When TaHf7N4 [P3m1] (-0.8% biaxial strain in the (0001) plane) is calculated with mBEEF, the density of states within about 0.4 eV of the Fermi energy is 0.537 states/eV per atom.
We ran SevenNet-0 (machine-learned potential) on Ba₂CaO₆Ta [C2/m, no. 12] and found that its ΔEf is -2.9 eV/atom.
When Ag₂SSe₃SiZn [Cm, no. 8] (Cm ordered phase, 67% dissimilar pairs) is calculated with DFT (r2SCAN), the volume per atom is 23 Å^3/atom.
We ran PET-OMat-S (machine-learned potential) on Rb2Sc2Bi2Te [I4/mmm] and found that its elastic stiffness constant C44 is 4.54 GPa, its Hill-averaged Poisson ratio is 0.278, its polycrystalline P-wave velocity is 2.713 km s⁻¹, its transverse acoustic velocity vT in polycrystalline form is 1.504 km s⁻¹ and its ΘD (elastic) is 146.5 K.
We ran DFT (r2SCAN) on Al₄BGaP₆ [P3m1, no. 156] (in the GaAl₄BAs₆ lattice) and found that its Hill-averaged shear modulus GH is 46.37 GPa, its E_VRH is 109.2 GPa, its elastic stiffness constant C11 is 114.3 GPa, its elastic stiffness constant C12 is 34.47 GPa and its elastic stiffness constant C13 is 15.23 GPa.
When MnCo2B4 [Immm] (spins parallel) is calculated with rMS-RPBEl, the net magnetic moment μ is 0.3 μB per atom.
When FeLu₂O₄ [I4/mmm, no. 139] is calculated with DFT (r2SCAN), the density of states within about 0.2 eV of the Fermi energy is 0.245 states/eV per atom, the spin polarization near the Fermi level is -51.84 % and the largest local magnetic moment (spin contribution) is 3.047 μB.
We ran hybrid DFT (HSE06) on MnPd₈Pt₂ [C2/m, no. 12] (ferromagnetic configuration) and found that its density of states within about 0.4 eV of the Fermi energy is 0.577 states/eV per atom, its spin polarization near the Fermi level is -52.25 % and its largest local magnetic moment (spin contribution) is 4.391 μB.